P42/nmc-phase Hf₀.₅Zr₀.₅O₂(100) slab between two N-terminated TiN(111) contacts held at the same potential, 8 cation planes thick, ordered alloy, clamped to the polar phase's lattice, pseudocubic indices, fourfold axis in the plane along the polar phase's long axis, rock-salt TiN strained to fit the film, abrupt single-domain model, at the narrower of its two interfaces / r2SCAN+rVV10 (remark: not checked against measurements; the film didn't stay uniform, so its phase and any polarization are only the starting ones; an electrode reconstructed; the film reconstructed here) / 2D density of Zr(film)···N(electrode) close contacts: 3.8 per nm² / minimum d(Zr–N) across the interface (film Zr, electrode N): 2.28 angstrom / mean interfacial bond length between film Zr and electrode N: 2.36 angstrom / 2D density of Hf(film)···Ti(electrode) close contacts: 11.4 per nm² / minimum d(Hf–Ti) across the interface (film Hf, electrode Ti): 2.88 angstrom / mean interfacial bond length between film Hf and electrode Ti: 3.38 angstrom